## C22H34Co2N2O20 (1 0 -1) surface (P-1), terminated by H over CO and O, from the bulk band edges
hybrid DFT (HSE06) results
conduction band minimum below the vacuum level: 2.6 eV

## La2O3 (P-3m1), Ga_i migration, hexagonal, q = +1
hybrid DFT (HSE06) results
E_mig within the (0 0 1) plane: 1.55 eV